Computed values

At the r²SCAN level, Cl3O10Te2Y5 (space group C2/m) shows a r2SCAN band gap without spin-orbit coupling of 3.99 eV. At the r²SCAN level, LiLu(CO3)2 (space group R-3) shows a r2SCAN band gap without spin-orbit coupling of 5.21 eV. Measurements on Ca2S4Sn (orthorhombic) find a band gap of 2.32 eV. According to r²SCAN, Ca2S4Sn (space group Ama2) has a r2SCAN band gap without spin-orbit coupling of 3.03 eV. At the r²SCAN level, KLaTe2 (space group R-3m) shows a r2SCAN band gap without spin-orbit coupling of 1.96 eV. According to r²SCAN, Li3S3Y (space group R-3) has a r2SCAN band gap without spin-orbit coupling of 3.39 eV. At the r²SCAN level, Ga2SSe3Zn (space group P1) shows a r2SCAN band gap without spin-orbit coupling of 2.20 eV. At the r²SCAN level, GeLiNbO5 (space group Pnma) shows a r2SCAN band gap without spin-orbit coupling of 4.12 eV. According to r²SCAN, B4O8Po (space group C2/c) has a r2SCAN band gap without spin-orbit coupling of 4.38 eV. According to r²SCAN, C10H10N6 (space group P-1) has a r2SCAN band gap without spin-orbit coupling of 4.63 eV. According to r²SCAN, LiNbRb2Se4 (space group Fddd) has a r2SCAN band gap without spin-orbit coupling of 1.96 eV. According to r²SCAN, As2KRbSn2 (space group P3m1) has a r2SCAN band gap without spin-orbit coupling of 0.69 eV. At the r²SCAN level, C6H5BrN2O (space group P2_1/c) shows a r2SCAN band gap without spin-orbit coupling of 3.50 eV. According to r²SCAN, BaBr8PbSr2 (space group Pmmm) has a r2SCAN band gap without spin-orbit coupling of 4.02 eV. According to r²SCAN, C36H26Cl2N2O8 (space group P-1) has a r2SCAN band gap without spin-orbit coupling of 2.18 eV. According to r²SCAN, barium sulphite (BaSO3) (space group P2_1/m) has a r2SCAN band gap without spin-orbit coupling of 4.84 eV. According to r²SCAN, Sc2Se4Sr (space group P2/m) has a r2SCAN band gap without spin-orbit coupling of 1.11 eV. According to r²SCAN, BiLuO4 (space group C2/c) has a r2SCAN band gap without spin-orbit coupling of 0.99 eV. At the r²SCAN level, K2SrTe4Th (space group P2/m) shows a r2SCAN band gap without spin-orbit coupling of 1.71 eV. According to r²SCAN, Cl6KRhSr (space group P-31c) has a r2SCAN band gap without spin-orbit coupling of 2.29 eV. According to r²SCAN, double antiperovskite I2Na6OS has a r2SCAN band gap without spin-orbit coupling of 2.95 eV. At the r²SCAN level, Cs2ThBr2Cl4 (space group C2/m) shows a r2SCAN band gap without spin-orbit coupling of 4.83 eV. According to r²SCAN, Ag2Cs2SSe (space group P2_1/m) has a r2SCAN band gap without spin-orbit coupling of 2.34 eV. According to r²SCAN, As2CsLiSi (space group Cmme) has a r2SCAN band gap without spin-orbit coupling of 1.15 eV. According to r²SCAN, S6SnTe2 (space group C2/m) has a r2SCAN band gap without spin-orbit coupling of 0.90 eV.